r2SCAN+SOC run on CrIr3 in Pm-3m finished: average DOS within approximately ±0.2 eV of the Fermi level = 0.687 states/eV per atom, largest local magnetic moment (spin contribution) = 2.465 μB, max. abs. orbital moment on a single atom = 0.079 μB